First-principles data

Task: estimate the MACE-MPA-0 (machine-learned potential) result for WSnSi (Cmcm).
Answer: bulk modulus 168 GPa

Task: estimate the WC result for a freestanding sheet of MoReS4 (biaxial strain ε_∥ = -1.6%).
Answer: calculated band gap 0.00 eV

Q: What does PET-OMAD-S (machine-learned potential) give for Ge5As3 (P4/mmm) (P4/mmm chemical order, 42% hetero-pairs)?
A: The energy relative to the Pm-3m order is 21.94 meV/atom.

Task: estimate the PBE result for B3Al2Sb5 (C2).
Answer: calculated band gap 0.70 eV

Q: What does PBE+D3 give for Al2NP (R3m) (under uniaxial strain of -2% in the [1-100] direction)?
A: The volume is 15.0 Å³/atom.

Q: What does MACE-MPA-0 (machine-learned potential) give for HfSnSe4 (Cmmm)?
A: The energy of formation is -0.67 eV/atom.

Q: What does PET-MAD-S 1.6+D3(BJ) (machine-learned potential) give for GaBNAs (P-6m2)?
A: The volume is 17.1 Å³/atom.

Q: What does PBEsol give for ordered AlP0.4As0.6 (R3m)?
A: The energy of formation is -0.48 eV/atom.